BN (Fmm2), sheet, 2 layers by rev-vdW-DF2 → valence band maximum below the vacuum level 5.92 eV
SiGeO4 (Cmmm), (010)-oriented surface, 6.2 Å thick film by LAK → valence band maximum below the vacuum level 8.41 eV
Mg2HgZn2Te5 (R3m), (11-20) surface, 4.5 Å film by RPBE → valence band maximum below the vacuum level 5.50 eV
Zn3SSe2 (P3m1), (11-20)-oriented surface, 4.0 Å thick film by DFT-PBE → valence band maximum below the vacuum level 5.92 eV
monoclinic ZrO2, (001)-oriented surface, 7.8 Å thick film by DFT (LDA) → valence band maximum below the vacuum level 7.53 eV
rock-salt KF, (001)-oriented surface, 5.4 Å thick film by DFT-PBEsol → valence band maximum below the vacuum level 6.01 eV; vs experiment: KF (Fm-3m): ionisation energy = 10.44 eV (photoelectric threshold)
β-TaNO, (001)-oriented surface, 5.1 Å thick film by AM05 → valence band maximum below the vacuum level 6.64 eV
Bi2Sb4Se2Te7 (C2/m), nanosheet, 2L by PBE+D3(BJ) → valence band maximum below the vacuum level 4.82 eV
InGaAl3As5 (Imm2), (100)-oriented surface, 8.1 Å thick film by PBEsol+D3(BJ) → valence band maximum below the vacuum level 5.03 eV
Al3PAs2 (P3m1), (11-20)-oriented surface, 9.9 Å thick film by DFT-PBE → valence band maximum below the vacuum level 5.54 eV
B3SbAs2 (Imm2), (010)-oriented surface, 20.9 Å thick film by HSEsol → valence band maximum below the vacuum level 5.18 eV
SnBeS2 (Cm), sheet, 1 layer by r2SCAN+D3(BJ) (remark: doubtful) → valence band maximum below the vacuum level 6.12 eV
InGa2N3 (Cmc21), (100)-oriented surface, 10.0 Å thick film by DFT-PBE → valence band maximum below the vacuum level 6.06 eV
Ba3P4 (Fdd2), (010) surface, 18.3 Å film by PBE+D4 → valence band maximum below the vacuum level 2.75 eV
ZrSSe (P3m1), nanosheet, 1 layer thick by DFT (LDA) → valence band maximum below the vacuum level 6.06 eV
chalcopyrite MgSiN2, (110)-oriented surface, 8.1 Å thick film by DFT-PBEsol → valence band maximum below the vacuum level 5.35 eV
Zn2SeTe (P3m1), (11-20) surface, 6.2 Å film by DFT-PBE → valence band maximum below the vacuum level 5.61 eV
Ga5P2As3 (Imm2), (100)-oriented surface, 3.9 Å thick film by DFT-PBEsol → valence band maximum below the vacuum level 5.35 eV
Cd2Zn3Se2Te3 (R3m), (11-20) surface, 4.4 Å film by DFT-PBE → valence band maximum below the vacuum level 5.58 eV
Na2S (Fm-3m), (110)-oriented surface, 20.3 Å thick film by DFT-PBE → valence band maximum below the vacuum level 4.61 eV
InGaPSb (P3m1), (11-20)-oriented surface, 6.4 Å thick film by DFT-PBE → valence band maximum below the vacuum level 4.89 eV
CuPt-ordered InGaSb2 (R3m), (11-20) surface, 8.9 Å film by DFT-PBEsol → valence band maximum below the vacuum level 4.60 eV
Ge2CO2 (I-4m2), nanosheet, 3L by PBE+D3(BJ) → valence band maximum below the vacuum level 7.52 eV
ZnGePAs (R3m), (11-20) surface, 8.0 Å film by DFT-PBE → valence band maximum below the vacuum level 4.93 eV
chalcopyrite CuGaSe2 (I-42d), (110)-oriented surface, 12.0 Å thick film by DFT-PBE → valence band maximum below the vacuum level 5.12 eV
In3AlGaP5 (Cm), (010)-oriented surface, 4.0 Å thick film by HSE06@PBE → valence band maximum below the vacuum level 5.98 eV
GeTiO3, nanosheet by DFT (LDA) → valence band maximum below the vacuum level 5.77 eV
Cs2SnI6 (Fm-3m), (111) surface, 20.0 Å film by DFT-PBE → valence band maximum below the vacuum level 5.36 eV; vs experiment: Cs2SnI6 (Fm-3m): ionisation energy = 5.92 eV (approximate value, X-ray photoelectron spectroscopy)
antifluorite Mg2Ge, (111)-oriented surface, 7.4 Å thick film by DFT-PBE → valence band maximum below the vacuum level 3.39 eV
InGaNAs, (11-20) surface slab, roughly 7 angstroms thick, using the ordered phase's crystallographic axes, outermost arsenic atoms replaced by antimony by DFT (LDA) → valence band maximum below the vacuum level 4.56 eV
WMoSe3Te (Pmn21), nanosheet, 2L by PBE+D3(BJ) (remark: doubtful) → valence band maximum below the vacuum level 5.26 eV
In2CTe (R3m), (11-20)-oriented surface, 7.9 Å thick film by DFT-PBEsol → valence band maximum below the vacuum level 4.88 eV